Q: What does r2SCAN+rVV10 give for the 6-cation-layer rutile (P42/mnm) SnO2(100) slab in vacuum (2 × (one O → 2 F) per face, 2×1 cell, 30 Å²) (remark: not checked against measurements; the k-mesh can miss a band edge)?
A: The ionization energy averaged over both surfaces is 9.90 eV, the electron affinity referenced to the mean vacuum level of the two surfaces is 7.66 eV and the computed bandgap energy (counting any surface states) is 2.2 eV.

Q: What does rev-vdW-DF2 give for the band of the antisymmetric C-H stretch of CH2 bonded to C and Si (mixed with the antisymmetric C-H stretch of CH2 bonded to two C; one mode per cell) at the reacting site after the step O-H* + O-Si(nPr)Cl2* → (O)2Si(nPr)Cl* + HCl (earlier: Si(nPr)Cl3 binds at O-H and loses Cl as HCl) on amorphous SiO2 with 4.1 OH per nm² (1.5 nm² cell) (remark: not checked against measurements; one small patch, and a learned potential made the glass; the product may have lower forms)?
A: The out-of-plane IR intensity per cell is 0.2 km/mol.

Q: What does r2SCAN+rVV10 give for a neutral S atom on Si's site in clean Si(001)-(2×1) with a top layer of Sb (2.36 nm² surface cell)?
A: The average S–host bond length, fourth atomic layer, beneath a dimer row is 2.43 angstrom, the average S–host bond length for S in the sixth atomic layer is 2.46 angstrom and the mean nearest-neighbour S–host distance in the ninth atomic layer is 2.46 angstrom.

Q: What does ωB97X-D3(BJ) give for the product complex of the gas-phase ligand exchange ReCl5 + SiH3N(CH3)2 → Re(N(CH3)2)Cl4 + SiH3Cl (triplet)?
A: The r(Re–Cl) of the scissile bond is 4.15 angstrom, the Mayer bond order of the Re–Cl bond broken in the reaction is 0.00, the r(Si–N) of the scissile bond is 4.65 angstrom, the Mayer bond order of the Si–N bond broken in the reaction is 0.00, the distance between the Re and N atoms that become bonded in the reaction is 1.83 angstrom and the MBO(Re–N) for the bond formed during the reaction is 1.46.

Task: estimate the transition-state theory on r2SCAN+rVV10 result for the reaction N-H* + ZrCp(NMe2)3 → N-Zr(C5H5)(NMe2)2* + HNMe2 (first ligand exchange) on Si(100)-(2×1) fully terminated by H–Si–Si–NH2 dimers, all oriented the same way along the row (1.18 nm² supercell) (remark: this method missed its lab check on barriers).
Answer: log10 surface reaction rate constant (s⁻¹, from the adsorbed state, 100 °C) 7.3, log10 surface reaction rate constant (s⁻¹, from the adsorbed state, 200 °C) 8.1, log10 surface reaction rate constant (s⁻¹, from the adsorbed state, 300 °C) 8.7 and log10 surface reaction rate constant (s⁻¹, from the adsorbed state, 400 °C) 9.1

Q: What does PBEsol on r2SCAN geometries give for the recoil ejection of TiF from the surface of initially clean TiN(100) with 22.4 F atoms added per nm² (outward momentum normal to the surface imparted to the entire TiF moiety, attached via 5 Ti–N bonds with its Ti lying 1.77 Å beneath the topmost atom, 0.71 nm² simulation cell, 0 K) (remark: not checked against measurements)?
A: The single-point removal energy of neutral TiF with no geometry optimization is 10.59 eV.

Task: estimate the transition-state theory on RPBE result for Au_1 on Fe(100) (remark: the same calculation in r2SCAN+rVV10 missed its lab check on barriers).
Answer: per-path rate constant for hopping in the lowest-barrier direction at 25 °C 37000 s⁻¹, per-path rate constant for hopping in the lowest-barrier direction at 100 °C 1.2e+06 s⁻¹, per-path rate constant for hopping in the lowest-barrier direction at 250 °C 6.9e+07 s⁻¹ and per-path rate constant for hopping in the lowest-barrier direction at 400 °C 6.3e+08 s⁻¹

Q: What does ωB97M-V/C-PCM//B3LYP-D4 give for Si-Si bond cleavage in SiH(OSiH3)2-SiH3 (a cluster model of the native oxide on silicon) by NH2O⁻ in aqueous solution (associative pathway, 3 additional explicit waters, etchant concentration 1 mol/L) (remark: this method missed its lab check)?
A: The activation free energy at 25 °C (largest rise from the reactants or any earlier minimum) is 29.7 kJ mol⁻¹ and the log10(k_Eyring/s⁻¹) per bond at 25 °C with 1 mol/L etchant is 7.6.

Q: What does rev-vdW-DF2 give for the surface step Ir(acac)3* → Ir(CH3C(O)CC(CH3)O)(acac)2* + H* on a slab of Ir(211) carrying 2.2 preadsorbed B atoms per nm² (1.82 nm² cell, acac: acetylacetonate) (remark: this method missed its lab check on clean surfaces' barriers)?
A: The energy barrier for the surface reaction from the adsorbed initial state is 1.07 eV and the apparent activation energy relative to the gas-phase reactant is -1.92 eV.

Task: estimate the transition-state theory with Eckart tunneling on ωB97M-V//ωB97X-D3(BJ) result for the gas-phase reaction of CoH(PF3)3 with SiH2Cl2 giving the oxidative-addition product CoH(SiH2Cl)Cl(PF3)3 (remark: this method missed its lab check on rates; overstated, as the saddle lies below the reactants; may be far slower at low pressure).
Answer: log10 k at 100 °C (high-pressure limit, k in cm³ molecule⁻¹ s⁻¹) -15.5, log10 k at 200 °C (high-pressure limit, k in cm³ molecule⁻¹ s⁻¹) -15.6, log10 k at 300 °C (high-pressure limit, k in cm³ molecule⁻¹ s⁻¹) -15.7 and log10 k at 400 °C (high-pressure limit, k in cm³ molecule⁻¹ s⁻¹) -15.8

Task: estimate the HSE06 + transition-state theory with a kT/h prefactor result for an O vacancy near the interface of SiO2 on Si-strained Si0.75Ge0.25(001) (5.7 Å into the amorphous SiO2 from interface 1, total charge 0, reaction: Si-Si + HCl → Si-Cl + H-Si) (remark: one path at one site in one model; an end point may not be fully relaxed; may include a change elsewhere in the stack; more than one step, with one saddle converged; the reactants have a lower arrangement; not checked against measurements).
Answer: decadic logarithm of the forward rate constant in 1/s, corrected for zero-point energy, at 125 °C -3.8 and decadic logarithm of the forward rate constant in 1/s, corrected for zero-point energy, at 400 °C 3.3

Q: What does r2SCAN+rVV10 with HSE06 band edges give for W_{i} in orthorhombic Sb2S3 (remark: a lower state may be missing)?
A: The zero-phonon line energy E_ZPL for capture of an electron by the defect with charge +5 is 0.95 eV.